formula	symmetry	system	functional	remark	result
Cd1 Mg4 Se5	P3m1	-	r²SCAN+rVV10	-	crystal density 3.78 g/cm3; energy relative to the most stable decomposition products 17 meV per atom; atomization energy per atom 3.52 eV atom⁻¹
Ca2Al2O5	Ima2	-	G0W0@r²SCAN	-	theoretical G0W0 band gap 6.43 eV
Cu4 Hf2 Ni3	C2/m	(20-1)-oriented surface, spin polarization neglected	DFT (r2SCAN)	-	surface formation energy 2.15 J/m2
Li1 Rh3 Zn4	I4/mmm	(100)-oriented surface	DFT (r2SCAN)	-	work function φ 4.49 eV
O3 Tl1 V1	Pbcm	-	r²SCAN+rVV10	-	magnetic moment 0.00 μ_B/atom
Cd2 O4 Ti1	Fd-3m	-	DFT (r2SCAN)	-	elastic shear modulus 49 GPa; E 133 GPa
Ag1 Al3 Sb2 Te2	P-4m2	(001)-oriented surface	DFT (r2SCAN)	-	valence band maximum below the vacuum level 5.23 eV
Zn5Al2S8	I-4m2	-	hybrid DFT (HSE06)	-	theoretical E_g (direct) 3.63 eV
InNb2O6	C2/m	-	DFT (r2SCAN)	-	compression modulus 84 GPa
Ir3Se8	R-3	-	DFT (r2SCAN)	-	atomic volume 19.8 A^3/atom
Mg2 Ni3 O8	C2/m	Ni-site Pt (PtNi)	r²SCAN, against HSE06's band edges	-	donor ionisation energy (E_C − E_D) 2.52 eV; depth of the deepest CTL from the closest band edge 0.09 eV
TaCuAl	Amm2	-	DFT (r2SCAN)	-	crystal density 10.47 g/cm3; energy relative to the most stable decomposition products 36 meV per atom; atomization energy per atom 5.44 eV atom⁻¹; electronic DOS g(E_F) 0.40 per eV per atom
Al2 Ca3 N4	P2_12_12_1	(100)-oriented surface	DFT (r2SCAN)	-	surface formation energy 1.61 J/m2
Ca2 O8 Pt3	R-3m	-	hybrid DFT (HSE06)	-	theoretical energy band gap 2.92 eV
Fe7 Rh1	P-6m2	-	DFT (r2SCAN)	-	atomic volume 12.5 A^3/atom
In4 O9 Sc2	P-3c1	-	r²SCAN (on a learned potential's structures, which DFT didn't relax again where its forces were small, with any size correction from that potential's own relaxations)	-	migration energy for vacancy-mediated O diffusion along the most favorable pathway 0.84 eV
Ir7 N16 Pd1	P1	(11-1)-oriented surface	DFT (r2SCAN)	-	surface formation energy 0.99 J/m2
SrCa3Pt	Cmmm	neutral Ca vacancy, Ca-rich	DFT (r2SCAN)	-	formation enthalpy 0.64 eV
Al1 F7 Na2 Zn1	Imma	-	DFT (r2SCAN)	-	E_form -3.25 eV atom⁻¹
Al1 Cu1 Hg2 Se4	I-4	I interstitial defect (I_{i})	a hydrogen-like model (on r²SCAN's band mass)	a hydrogen-like estimate	donor ionisation energy (E_C − E_D) 0.00 eV; depth of the deepest CTL from the closest band edge 0.00 eV
Ag2 Ge1 Hg1 S3 Te1	Cm	(010)-oriented surface	DFT (r2SCAN)	on (010), next to Ag, Hg and S	H2 dissociated-state energy with the fragments next to each other (r2SCAN meta-GGA) 0.24 eV
M-YTaO4	C2/c	(021) surface, against: SiC	band alignment (HSE06, as a correction to r²SCAN)	-	HSE06 conduction band offset relative to cubic SiC 2.16 eV; HSE06 valence band offset (hole barrier) from cubic SiC 1.32 eV; HSE06 barrier height min(Φ_e, Φ_h) from SiC (cubic) 1.32 eV
Nb1 Ta2 Te6	C2/m	(20-1)-oriented surface	r²SCAN+D4	-	work function φ 4.94 eV
Pt3 Se4	R-3m	-	vdW-DF-cx	-	magnetic moment 0.00 μ_B/atom